First-principles data

We ran PBEsol on rescaled r2SCAN geometries on a freestanding (010) thin film (t = 1.17 nm) of NiSi (Pnma, orthorhombic) (7 atomic layers, 300 K, current along [001]) (remark: not checked against measurements) and found that its conductance per unit width in the ballistic limit is 6.87 G₀/nm, its G_ballistic/A is 0.457 ×10¹⁵ S/m², its ratio of ballistic conductance per cross-sectional area to that of the bulk is 0.894 and its ratio of electrical conductivity to that of the bulk for a common constant relaxation time is 0.591.
When a freestanding (0001) thin film (t = 0.44 nm) of NbSi2 (P6_222, hexagonal) (2 atomic layers, 300 K, current along [10-10]) is calculated with PBEsol + non-self-consistent spin-orbit coupling on rescaled r2SCAN geometries (remark: not checked against measurements), the ballistic conductance per width G/W at -0.2 eV relative to the Fermi level is 3.47 G₀/nm, the ballistic conductance per width G/W at -0.1 eV relative to the Fermi level is 3.84 G₀/nm, the ballistic conductance per width G/W at +0.1 eV relative to the Fermi level is 4.30 G₀/nm and the ballistic conductance per width G/W at +0.2 eV relative to the Fermi level is 3.71 G₀/nm.
We ran PBEsol on rescaled r2SCAN geometries on a free-standing 0.35 nm thick (10-10) film of VSi2 (P6222) (5 atomic layers, both faces Si-terminated and cut 0.64 Å above the next Si layer, 300 K, current along [0001]) (remark: not checked against measurements; functionals differ widely on its moments) and found that its ballistic conductance per width G/W at -0.2 eV relative to the Fermi level is 3.06 G₀/nm, its ballistic conductance per width G/W at -0.1 eV relative to the Fermi level is 2.42 G₀/nm, its ballistic conductance per width G/W at +0.1 eV relative to the Fermi level is 2.82 G₀/nm and its ballistic conductance per width G/W at +0.2 eV relative to the Fermi level is 3.20 G₀/nm.
When a freestanding (0001) thin film (t = 2.97 nm) of Co (P6_3/mmc, hexagonal) (15 atomic layers, 300 K, current along [1-100]) is calculated with RPBE on rescaled PBEsol geometries (remark: not checked against measurements), the ballistic conductance per width G/W at -0.2 eV relative to the Fermi level is 39.7 G₀/nm, the ballistic conductance per width G/W at -0.1 eV relative to the Fermi level is 40.1 G₀/nm, the ballistic conductance per width G/W at +0.1 eV relative to the Fermi level is 42.0 G₀/nm and the ballistic conductance per width G/W at +0.2 eV relative to the Fermi level is 44.0 G₀/nm.
We ran RPBE on rescaled r2SCAN geometries on a freestanding (100) thin film (t = 0.63 nm) of Mo (Im-3m, cubic) (4 atomic layers, with 10.1 N atoms/nm² adsorbed in an ordered layer on the top face, 300 K, current along [001]) (remark: not checked against measurements; functionals differ widely on its moments) and found that its conductance per unit width in the ballistic limit is 10.8 G₀/nm, its G_ballistic/A is 1.32 ×10¹⁵ S/m², its ratio of ballistic conductance per cross-sectional area to that of the bulk is 1.06, its ratio of electrical conductivity to that of the bulk for a common constant relaxation time is 0.529, its majority-spin ballistic conductance fraction G_maj/(G_maj + G_min) is 54 % and its G_bal/G_bal,clean along the same crystal direction is 0.981.
When a free-standing 2.29 nm thick (110) film of Rh (Fm-3m) (17 atomic layers, 300 K, current along [1-10]) is calculated with PBEsol on rescaled r2SCAN geometries (remark: not checked against measurements; functionals differ widely on its moments), the ballistic conductance per width G/W at -0.2 eV relative to the Fermi level is 48.3 G₀/nm, the ballistic conductance per width G/W at -0.1 eV relative to the Fermi level is 50.0 G₀/nm, the ballistic conductance per width G/W at +0.1 eV relative to the Fermi level is 53.5 G₀/nm and the ballistic conductance per width G/W at +0.2 eV relative to the Fermi level is 54.0 G₀/nm.
When a freestanding (0001) thin film (t = 0.65 nm) of Os (P6_3/mmc, hexagonal) (3 atomic layers, 300 K, current along [1-100]) is calculated with RPBE on rescaled r2SCAN geometries (remark: not checked against measurements), the ballistic conductance per width G/W at -0.2 eV relative to the Fermi level is 9.98 G₀/nm, the ballistic conductance per width G/W at -0.1 eV relative to the Fermi level is 11.4 G₀/nm, the ballistic conductance per width G/W at +0.1 eV relative to the Fermi level is 12.3 G₀/nm and the ballistic conductance per width G/W at +0.2 eV relative to the Fermi level is 12.5 G₀/nm.
When a freestanding (110) thin film (t = 2.32 nm) of AlRu (Pm-3m, cubic) (11 atomic layers, 300 K, current along [001]) is calculated with RPBE on rescaled r2SCAN geometries (remark: not checked against measurements; functionals differ widely on its moments), the conductance per unit width in the ballistic limit is 34.4 G₀/nm, the G_ballistic/A is 1.13 ×10¹⁵ S/m², the ratio of ballistic conductance per cross-sectional area to that of the bulk is 0.914 and the ratio of electrical conductivity to that of the bulk for a common constant relaxation time is 0.755.
When a freestanding (112) thin film (t = 0.69 nm) of Al3Ti (I4/mmm, tetragonal) (D022 structure, 3 atomic layers, 300 K, current along [11-1]) is calculated with PBEsol on rescaled r2SCAN geometries (remark: not checked against measurements; functionals differ widely on its moments), the conductance per unit width in the ballistic limit is 3.95 G₀/nm, the G_ballistic/A is 0.447 ×10¹⁵ S/m², the ratio of ballistic conductance per cross-sectional area to that of the bulk is 0.868 and the ratio of electrical conductivity to that of the bulk for a common constant relaxation time is 0.420.
We ran DFT-r2SCAN on a free-standing 1.1 nm thick (100) film of CoSi (P213) (20 atomic layers, both faces Co/Si-terminated and cut 1.32 Å above the next Co/Si layer, 300 K, current along the less conductive in-plane <100> axis) (remark: not checked against measurements; magnetic here, unlike the bulk, perhaps spuriously; functionals differ widely on its moments) and found that its ballistic conductance per width G/W at -0.2 eV relative to the Fermi level is 3.67 G₀/nm, its ballistic conductance per width G/W at -0.1 eV relative to the Fermi level is 2.43 G₀/nm, its ballistic conductance per width G/W at +0.1 eV relative to the Fermi level is 1.72 G₀/nm and its ballistic conductance per width G/W at +0.2 eV relative to the Fermi level is 1.99 G₀/nm.
When a freestanding (0001) thin film (t = 2.16 nm) of NTa (P-6m2, hexagonal) (15 atomic layers, both faces Ta-terminated, 300 K, current along [11-20]) is calculated with PBEsol + non-self-consistent spin-orbit coupling on rescaled r2SCAN geometries (remark: not checked against measurements; functionals differ widely on its moments), the ballistic conductance per width G/W at -0.2 eV relative to the Fermi level is 10.6 G₀/nm, the ballistic conductance per width G/W at -0.1 eV relative to the Fermi level is 9.64 G₀/nm, the ballistic conductance per width G/W at +0.1 eV relative to the Fermi level is 6.88 G₀/nm and the ballistic conductance per width G/W at +0.2 eV relative to the Fermi level is 5.70 G₀/nm.
When a freestanding (111) thin film (t = 1.82 nm) of AlIr (Pm-3m, cubic) (21 atomic layers, both faces Al-terminated, 300 K, current along [1-21]) is calculated with RPBE on rescaled r2SCAN geometries (remark: not checked against measurements), the conductance per unit width in the ballistic limit is 8.95 G₀/nm, the G_ballistic/A is 0.378 ×10¹⁵ S/m², the ratio of ballistic conductance per cross-sectional area to that of the bulk is 1.16 and the ratio of electrical conductivity to that of the bulk for a common constant relaxation time is 0.926.
When a free-standing 1.12 nm thick (112) film of TaAs (I41md) (10 atomic layers, unlike faces with the top one Ta-terminated, 300 K, current along [1-10]) is calculated with PBEsol on rescaled r2SCAN geometries (remark: not checked against measurements; functionals differ widely on its moments), the conductance per unit width in the ballistic limit is 3.48 G₀/nm, the G_ballistic/A is 0.241 ×10¹⁵ S/m², the ratio of ballistic conductance per cross-sectional area to that of the bulk is 5.50 and the ratio of electrical conductivity to that of the bulk for a common constant relaxation time is 1.81.
We ran DFT-r2SCAN on a freestanding (110) thin film (t = 0.38 nm) of NiSi2 (Fm-3m, cubic) (2 atomic layers, 300 K, current along [001]) (remark: not checked against measurements) and found that its conductance per unit width in the ballistic limit is 3.20 G₀/nm, its G_ballistic/A is 0.652 ×10¹⁵ S/m², its ratio of ballistic conductance per cross-sectional area to that of the bulk is 1.25 and its ratio of electrical conductivity to that of the bulk for a common constant relaxation time is 1.21.
We ran PBEsol + non-self-consistent spin-orbit coupling on rescaled r2SCAN geometries on a free-standing 1.11 nm thick (111) film of Ir (Fm-3m) (5 atomic layers, 300 K, current along [1-21]) (remark: not checked against measurements) and found that its conductance per unit width in the ballistic limit is 24.5 G₀/nm, its G_ballistic/A is 1.72 ×10¹⁵ S/m², its ratio of ballistic conductance per cross-sectional area to that of the bulk is 0.895 and its ratio of electrical conductivity to that of the bulk for a common constant relaxation time is 0.679.
When a freestanding (001) thin film (t = 1.18 nm) of AsNb (I4_1md, tetragonal) (8 atomic layers, unlike faces with the top one Nb-terminated, with 8.3 Cl atoms/nm² adsorbed in an ordered layer on the top face, 300 K, current along the more conductive in-plane <100> axis) is calculated with PBEsol on rescaled r2SCAN geometries (remark: not checked against measurements), the ballistic conductance per width G/W at -0.2 eV relative to the Fermi level is 8.55 G₀/nm, the ballistic conductance per width G/W at -0.1 eV relative to the Fermi level is 8.54 G₀/nm, the ballistic conductance per width G/W at +0.1 eV relative to the Fermi level is 5.86 G₀/nm and the ballistic conductance per width G/W at +0.2 eV relative to the Fermi level is 3.68 G₀/nm.